Simulation summary

| Formula | Symmetry | Case | Theory | Result |
|---|---|---|---|---|
| trigonal intermetallic Co$_{3}$Pt$_{7}$Ga$_{2}$(0001) slab | P$\bar{3}$m1, no. 164 | slab: large | RPBE | O adsorption energy (RPBE) 1.63 eV |
| tetragonal Cu$_{2}$PoO$_{4}$ | I4$_{1}$/a, no. 88 | - | r2SCAN+U | formation energy from the elements -0.97 eV atom⁻¹ |
| LiMgAl2SbTe3 | Cm | - | r2SCAN+rVV10 | net spin moment 0.00 Bohr magnetons per atom |
| tetragonal platinum germanide Pt$_{3}$Ge | I4/mcm, no. 140 | - | r²SCAN | net spin moment 0.00 Bohr magnetons per atom |